Calculated properties

According to HISS, the (110) surface of V3SiC in Cmcm (11.5 Å film) (remark: doubtful: it includes the strain energy of another functional's geometry) has a surface energy of 3.2 J m-2.
According to DFT-PBEsol, a (110) slab of Hf₃TaNi₂ in Fmm2, no. 42 (4.4 Å film) has a surface energy of 2.2 J m-2.
At the HISS level, a (001) slab of pyrite-type GeN₂ (4.7 Å film) (remark: doubtful: it includes the strain energy of another functional's geometry) shows a surface energy of 1.9 J m-2.
At the DFT-PBEsol level, a (001) slab of Ni₃P in Cmcm, no. 63 (6.6 Å film) shows a surface energy of 2.2 J m-2.
At the PET-OMat-S (machine-learned potential) level, the (100) surface of BaMg2Ge2 in I4/mmm (9.2 Å film) shows a surface energy of 0.7 J m-2.
According to r²SCAN+SOC, a (100) slab of TaNb₂Si₂ in P4/mbm, no. 127 (13.4 Å film) (remark: doubtful: it includes the strain energy of another functional's geometry) has a surface energy of 2.6 J m-2.
According to DFT (LDA), a (001) slab of Rh₄InSe₈ in F4̄3m, no. 216 (10.5 Å film) (remark: doubtful: it includes the strain energy of another functional's geometry) has a surface energy of 0.5 J m-2.
According to DFT (r2SCAN), the (100) surface of CsAlTe2 in I4/mcm (4.5 Å film) has a surface energy of 0.2 J m-2.
At the DFT (LDA) level, the (100) surface of MgAg2Cu in I-4m2 (3.9 Å film) (remark: doubtful: it includes the strain energy of another functional's geometry) shows a surface energy of 1.3 J m-2.
According to BLYP, a (101) slab of RhCo in I4₁/amd, no. 141 (13.0 Å film) (remark: doubtful: it includes the strain energy of another functional's geometry) has a surface energy of 1.9 J m-2.
According to DFT-PBEsol, a (110) slab of Ti₄Al₅ in I4/mmm, no. 139 (6.1 Å film) has a surface energy of 2.0 J m-2.
At the hybrid DFT (HSE06) level, a (101̄1) slab of Ti₆NO in P3̄1c, no. 163 (8.0 Å film) (remark: doubtful: it includes the strain energy of another functional's geometry) shows a surface energy of 2.5 J m-2.
At the r²SCAN+rVV10 level, a (112̄0) slab of MoCo₃Si₅ in P3m1, no. 156 (7.5 Å film) shows a surface energy of 2.4 J m-2.
According to EAM (force field), a (112̄0) slab of ZrPdAg in P6₃/mmc, no. 194 (9.4 Å film) has a surface energy of 1.4 J m-2.
At the MS-PBEl level, a (001) slab of Y₂SiS in I4₁/amd, no. 141 (11.3 Å film) (remark: doubtful: it includes the strain energy of another functional's geometry) shows a surface energy of 0.7 J m-2.
At the DFT-PBEsol level, a (101) slab of LaSc₅Zn₄ in P4/mmm, no. 123 (6.5 Å film) shows a surface energy of 1.5 J m-2.
At the DFT-PBEsol level, the (110) surface of NbPtSi in Pnma (8.2 Å film) shows a surface energy of 2.5 J m-2.
According to hybrid DFT (HSE06), a (112̄0) slab of CsPo in P6₃/mmc, no. 194 (9.3 Å film) (remark: doubtful: it includes the strain energy of another functional's geometry) has a surface energy of 0.2 J m-2.
At the DFT-PBEsol level, a (100) slab of Ru₃CoAl₄ in I4/mmm, no. 139 (4.2 Å film) shows a surface energy of 2.6 J m-2.
At the PET-OMat-S (machine-learned potential) level, a (101̄0) slab of Hf₆PtTe₂ in P6̄2m, no. 189 (13.2 Å film) shows a surface energy of 1.0 J m-2.
At the r²SCAN+D3(BJ)-ATM level, the (110) surface of Zr2O in Pnnm (11.4 Å film) shows a surface energy of 2.3 J m-2.
At the HSE12 level, a (001) slab of GaAlCl₄ in P2₁/c, no. 14 (14.1 Å film) (remark: doubtful: it includes the strain energy of another functional's geometry) shows a surface energy of 0.0 J m-2.
According to HSEsol, a (110) slab of Mg₂AuAg in Fm3̄m, no. 225 (11.5 Å film) (remark: doubtful: it includes the strain energy of another functional's geometry) has a surface energy of 1.0 J m-2.
At the DFT-PBEsol level, a (010) slab of AgHg₂InS₄ in Cm, no. 8 (6.2 Å film) shows a surface energy of 0.3 J m-2.